- LaCuOS (P4/nmm), temperature: 300, carriers: holes, doping: 19: r2SCAN meta-GGA holes' deformation potential 2.1 eV, electronic permittivity, as AMSET was given it 6.7, static permittivity, as AMSET was given it 20.8, polar phonon's effective energy 39 meV, longitudinal modulus, as AMSET was given it 148 GPa